DFT results

| compound | space group | method | remark | highest zone-center phonon frequency [cm-1] |
|---|---|---|---|---|
| Cs2PdTe2 | Immm | GGA-PBEsol | without LO-TO splitting | 200 |
| Hf2CSe MAX phase | - | PET-MAD-S 1.6 (machine-learned potential) | without LO-TO splitting | 580 |
| Ba3Zn2P4 | C2/m | SevenNet-l3i5 (machine-learned potential) | without LO-TO splitting | 324 |
| YMnGe | P4/nmm, tetragonal | MACE-MPA-0 (machine-learned potential) | without LO-TO splitting | 208 |